DFT results

An O vacancy (charge +1; the missing O was bonded to 1 Ga and 2 Zn; nearest metals Ga at 1.5 Å, Zn at 2.0 Å, Zn at 2.0 Å, Ga at 2.9 Å and Ga at 3.0 Å) in amorphous InGaZnO4 (cooled at 3 K/ps) was studied in HSE06 (remark: not checked against measurements; a learned potential made the glass), where its energy of charge state q minus the mean energy of states q−1 and q+1 (q is never stable when positive) equals 0.56 eV.